Simulation summary

compound & space group & case & method & magnetic moment [μB/atom] \\
\hline
tetragonal ordered Fe$_3$Sn$_{0.5}$Ge$_{0.5}$ & P4/mmm & lattice parameters set to Fe$_6$GaGe values & PBEsol & 1.55 \\
tetragonal ordered Co$_2$Ge$_{0.5}$Si$_{0.5}$ & P4/mmm & lattice parameters set to Pt$_4$GeSi values & PBEsol & 0.56 \\